DFT results

MnC18N5H16O4 in No. 2 (uniaxially strained by +3% along [001]) was studied in HSE06, where its conduction-band effective mass equals 2.56 m_0.
Al6S3Se2Te in No. 156 was studied in r2SCAN+D4, where its ΔEf equals -0.83 eV per atom.
Within SOGGA11, Ag4CuIn3 in P3m1 is found to have an electronic density of states near the Fermi level (within about 0.2 eV) of 0.308 states/eV per atom.
Within PBEsol, the Mg-Mo-Ir compound MgMoIr2 in No. 123 (remark: without LO-TO splitting) is found to have a highest-frequency Γ mode without LO–TO splitting of 307 cm^-1.